Simulation summary

We ran r²SCAN ΔSCF on r²SCAN+rVV10 geometries on a surface Mg atom (bonded to 5 O, and to F of the adsorbate; 0.1 Å above the adsorbate-free surface's top heavy atom; one of 4 alike) beside the adsorbed product of the step WF6 → WF5* + F* on clean (100)-oriented MgO surface (adsorbed at a surface density of 0.71 × 10¹⁴ per cm²) (remark: its lab check passed, but had no case like this; the product may have lower forms) and found that its XPS chemical shift of Mg 2p3/2 from the substrate component is 0.66 eV, its initial-state contribution to the Mg 2p3/2 core-level shift relative to the substrate peak is 0.36 eV and its Mg 2p3/2 XPS shift due to final-state effects, measured from the substrate's own peak is 0.30 eV.